First-principles data

When an O atom (in a molecule with no bond to the surface; bonded to C and Si) of intact adsorbed Si(nPr)(OMe)3 on amorphous SiO₂ surface with OH at an areal density of 4.1 nm⁻² (adsorbate coverage of 0.69 per nm²) is calculated with r²SCAN ΔSCF on r²SCAN+rVV10 geometries (remark: its lab check passed, but had no case like this; one small patch, and a learned potential made the glass; the surface is metastable, as it has a lower form), the O 1s BE (vs. E_vac of the adsorbate-free surface, one-point calibration to experiment) is 537.89 eV, the ΔEB(O 1s) relative to the substrate line is -0.32 eV, the initial-state contribution to the substrate-referenced oxygen 1s binding-energy shift is -0.53 eV and the final-state term of ΔEB(O 1s) relative to the substrate peak is 0.21 eV. When a surface O atom (bonded to H and 2 Al; donating an H bond to O; 2.5 Å below the adsorbate-free surface's top heavy atom) beside intact adsorbed AlMe3 on amorphous Al₂O₃ surface with OH at an areal density of 7.2 nm⁻² (adsorbate coverage of 0.90 per nm²) is calculated with HSE06 ΔSCF on r²SCAN+rVV10 geometries (remark: its lab check passed, but had no case like this; one small patch, and a learned potential made the glass; the surface is metastable, as it has a lower form; at best metastable, as a reacted form is lower; a bond of the surface opens), the O 1s BE (vs. E_vac of the adsorbate-free surface, one-point calibration to experiment) is 537.96 eV and the ΔEB(O 1s) relative to the substrate line is 1.97 eV. We ran r²SCAN ΔSCF on r²SCAN+rVV10 geometries on a surface O atom (bonded to 2 H and Hf; donating an H bond to O; level with the adsorbate-free surface's top heavy atom) beside reacted HfCl4 (split into Cl3Hf (on Hf and O) and Cl (on Hf)) on hydroxylated monoclinic HfO2(-111), with 2.3 terminal OH and 2.3 bridging OH per nm² (coverage 0.76 per nm²) (remark: its lab check passed, but had no case like this; other products may be lower) and found that its O 1s BE (vs. E_vac of the adsorbate-free surface, one-point calibration to experiment) is 538.72 eV, its ΔEB(O 1s) relative to the substrate line is 3.52 eV, its initial-state contribution to the substrate-referenced oxygen 1s binding-energy shift is 1.68 eV and its final-state term of ΔEB(O 1s) relative to the substrate peak is 1.84 eV.